First-principles data

Calculations on wurtz-stannite Li2CdGeS4 (based on the r2SCAN crystal structure) with LC-ωPBE yield a theoretical E_g (direct) of 8.48 eV. In the lab, it shows a band gap of 3.15 eV.
With r2SCAN meta-GGA, we obtain for 2H-WSe2 a formation energy of -0.6 eV atom⁻¹. Experimentally, it has a formation enthalpy of -190.2 kJ/mol, or -0.6571 eV/atom (298.15 K, third-law evaluation of vapour pressures at 1173-1423 K, uncertainty 10 kJ/mol, Knudsen effusion).